Calculated properties

* AgP2F12 (space group P-1): r2SCAN+rVV10 shifted to the HSE06 gap long-wavelength limit of the optical refractive index n∞ 1.51, high-frequency dielectric constant ε∞ 2.28, index of refraction n for 589 nm light 1.54, double refraction at long wavelengths 0.136, birefringence at 589 nm 0.175, Abbe number Vd 18